Within PBEsol, FeCoGa2 (#123) (-2.4% strain applied along the [110] axis) (remark: doubtful) is found to have an E(ε) − E(0) of 6.005 meV/atom.
Within PBE, rhombohedral BaTiO3 (-3% biaxial strain parallel to (0001)) is found to have an E(ε) − E(0) of 24.19 meV/atom and a mean in-plane stress (negative in compression) of -9.952 GPa.
Within PET-OMat-S (machine-learned potential), SmLa (#166) (uniaxially strained by +1.5% along [1-100], zero transverse strain) is found to have an E(ε) − E(0) of 1.221 meV/atom and a σ (uniaxial, tension positive) of 0.731 GPa.
Within PBE+D3, MgZnO2 (R3m) (+1.6% biaxial strain in the (0001) plane, other dimensions held) is found to have an E(ε) − E(0) of 5.589 meV/atom and a mean in-plane stress (negative in compression) of 4.407 GPa.
beta-SbO2 (C2/c) (+1.6% uniaxial strain along [001]) was studied in PET-OMat-S (machine-learned potential), where its E(ε) − E(0) equals 0.968 meV/atom and its σ (uniaxial, tension positive) equals 1.592 GPa.
Sn5Si7 (#8) (+1% biaxial strain parallel to (001)) was studied in GFN1-xTB (tight binding), where its E(ε) − E(0) equals 1.739 meV/atom and its mean in-plane stress (negative in compression) equals 1.118 GPa.
Within r2SCAN, Ba2ZrPbO6 (#225) (-1.5% biaxial strain parallel to (111)) is found to have an E(ε) − E(0) of 6.300 meV/atom and a mean in-plane stress (negative in compression) of -4.198 GPa.
Within r2SCAN, ordered Ge2.5Si0.5N4 (#166) (uniaxially strained by -3.6% along [1-100], zero transverse strain) is found to have an E(ε) − E(0) of 23.79 meV/atom and a σ (uniaxial, tension positive) of -21.92 GPa.